According to PBEsol, baddeleyite-type (P21/c) HfO₂ with Ca substituting 3.12% of the cations, dopant-compensating vacancies on 1.56% of the O sites and additional uncompensated vacancies on 1.56% of the O sites (cell and ions relaxed to zero stress, single Hf₃₁CaO₆₂ SQS cell) (remark: not checked against measurements) has a mean static dielectric constant at fixed strain of 18.2, a ⟨ε∞⟩ of 5.08, a smallest principal static relative permittivity, strain-clamped of 15.2, a middle principal static relative permittivity at fixed strain of 19.0 and a highest principal static relative permittivity at constant strain of 20.5. According to r2SCAN+rVV10, polar orthorhombic (Pca21) Hf0.75Zr0.25O2 with Mg on 6.25% of the cation sites and compensating vacancies on 3.12% of the O sites (stress-free, one quasi-random Hf23Zr7Mg2O62 cell) has a mean static dielectric constant at fixed strain of 21.6, a κ along the long axis a (static, fixed strain) of 18.9, an ε22(0), electronic plus ionic, at fixed strain of 22.4 and a polar-axis (c) static dielectric constant, strain-clamped of 23.5. At the r2SCAN+rVV10 level, Sr/Ta co-doped tetragonal Hf₀.₅Zr₀.₅O₂ (P42/nmc) with 3.12% Sr and 6.25% Ta on the cation sites (cell and ions relaxed to zero stress, single Zr₁₅Hf₁₄Ta₂SrO₆₄ SQS cell) (remark: this method missed its lab check; the tetragonal cell is distorted, and is tetragonal only on average) shows a mean static dielectric constant at fixed strain of 30.9, a smallest principal static relative permittivity, strain-clamped of 23.5, a middle principal static relative permittivity at fixed strain of 33.5 and a highest principal static relative permittivity at constant strain of 35.7. At the r2SCAN+rVV10 level, Sc-doped tetragonal (P42/nmc) ZrO₂ with Sc on 12.5% of cation sites and compensating vacancies on 3.12% of O sites (epitaxially strained to the (111) plane of the polar phase at +2% biaxial strain, in its own lowest-energy orientation, single Zr₂₈Sc₄O₆₂ SQS) (remark: this method missed its lab check; the tetragonal cell is distorted, and is tetragonal only on average) shows a mean static dielectric constant at fixed strain of 36.6, a static permittivity normal to the film at fixed strain, with its fourfold axis at about 55° to the film's normal of 25.5, a smallest principal static relative permittivity, strain-clamped of 21.6, a middle principal static relative permittivity at fixed strain of 31.2 and a highest principal static relative permittivity at constant strain of 56.8. At the HSE06 level, tetragonal (P42/nmc) Hf0.5Zr0.5O2 with La on 6.25% of the cation sites and Cl on 3.12% of the anion sites (stress-free, one quasi-random Hf15Zr15La2O62Cl2 cell) (remark: the same calculation in r2SCAN+rVV10 missed its lab check; the tetragonal cell is distorted, and is tetragonal only on average) shows a mean static dielectric constant at fixed strain of 37.8, a smallest principal static relative permittivity, strain-clamped of 22.9, a middle principal static relative permittivity at fixed strain of 28.7 and a highest principal static relative permittivity at constant strain of 61.9. According to r²SCAN, tetragonal (P42/nmc) Hf0.5Zr0.5O2 with Sc on 9.38% of the cation sites and V on 9.38% of the cation sites (stress-free, one quasi-random Hf13Zr13Sc3V3O64 cell) (remark: the same calculation in r2SCAN+rVV10 missed its lab check; the tetragonal cell is distorted, and is tetragonal only on average) has a mean static dielectric constant at fixed strain of 41.2, a smallest principal static relative permittivity, strain-clamped of 21.1, a middle principal static relative permittivity at fixed strain of 48.1 and a highest principal static relative permittivity at constant strain of 54.3. According to PBEsol, Ruddlesden-Popper Sr5Ti4O13 with 1 Sn for Ti in 2 formula units (stress-free, space group P1, the ideal Ruddlesden-Popper cell's axes a ≤ b, single domain at 0 K and fixed strain) (remark: the same calculation in r2SCAN+rVV10 missed its lab check; a very soft mode makes the permittivity uncertain along one axis; functionals disagree on whether it's polar; the cell is polar, so this may be a frozen ferroelectric's response) has a mean static relative permittivity of 272, a static relative permittivity along the a axis of 371, a static εr along b of 392 and a total (ionic + electronic) dielectric constant in the c direction of 52.5. At the PBEsol level, tetragonal (P42/nmc) HfO2 with Ba on 6.25% of the cation sites and W on 6.25% of the cation sites (stress-free, one quasi-random Hf28Ba2W2O64 cell) (remark: the same calculation in r2SCAN+rVV10 missed its lab check; the tetragonal cell is distorted, and is tetragonal only on average) shows a mean static dielectric constant at fixed strain of 37.2, a smallest principal static relative permittivity, strain-clamped of 24.8, a middle principal static relative permittivity at fixed strain of 38.5 and a highest principal static relative permittivity at constant strain of 48.3. At the r2SCAN+rVV10 level, HfO₂ in the polar orthorhombic (Pca2₁) phase with anion-site C (1.56%) and compensating vacancies on 1.56% of the O sites (Hf₃₂CO₆₂ periodic cell, no epitaxial constraint, relaxed lattice) shows a mean static dielectric constant at fixed strain of 22.2, a κ along the long axis a (static, fixed strain) of 18.8, an ε22(0), electronic plus ionic, at fixed strain of 24.2 and a polar-axis (c) static dielectric constant, strain-clamped of 23.7. At the HSE06 level, P21/c HfO₂ with 6.25% of the cations replaced by Sr and 12.5% by Nb (cell and ions relaxed to zero stress, single Hf₂₆Nb₄Sr₂O₆₄ SQS cell) shows a mean static dielectric constant at fixed strain of 19.4, a smallest principal static relative permittivity, strain-clamped of 15.5, a middle principal static relative permittivity at fixed strain of 20.8 and a highest principal static relative permittivity at constant strain of 22.0. At the LDA level, tetragonal (P42/nmc) HfO₂ with S on 3.12% of the anion sites (Hf₃₂O₆₂S₂ periodic cell, no epitaxial constraint, relaxed lattice) (remark: the same calculation in r2SCAN+rVV10 missed its lab check; the tetragonal cell is distorted, and is tetragonal only on average) shows a mean static dielectric constant at fixed strain of 28.2, a smallest principal static relative permittivity, strain-clamped of 23.7, a middle principal static relative permittivity at fixed strain of 28.7 and a highest principal static relative permittivity at constant strain of 32.3. According to PBEsol, polar orthorhombic (Pca21) Hf0.5Zr0.5O2 with Tm on 6.25% of the cation sites and compensating vacancies on 1.56% of the O sites (stress-free, one quasi-random Hf15Zr15Tm2O63 cell) has a mean static dielectric constant at fixed strain of 24.0, a κ along the long axis a (static, fixed strain) of 20.9, an ε22(0), electronic plus ionic, at fixed strain of 25.8 and a polar-axis (c) static dielectric constant, strain-clamped of 25.2.